Task: estimate the HSE06 on r2SCAN geometries result for a Ga atom (neighbours O at 1.81, 1.84 and 1.94 Å; H at 1.54 Å; nearest metal In at 2.94 Å; 1.54 Å from the defect) at an O vacancy holding one H (charge -1; as H on metal; the missing O was bonded to 2 In and 1 Ga; nearest metals In at 1.8 Å, Ga at 2.1 Å, In at 2.4 Å, In at 3.5 Å and Ga at 3.5 Å) in a-InGaZnO$_4$ (cooling rate 270 K/ps) (remark: such values missed their lab check; a learned potential made the glass; it may ionize in a larger cell; metals trap two of the electrons, and in HSE06 such forms are almost never as stable as charge +1).
Answer: quadrupole coupling C_Q of ⁷¹Ga 34.6 MHz and field-gradient asymmetry η 0.82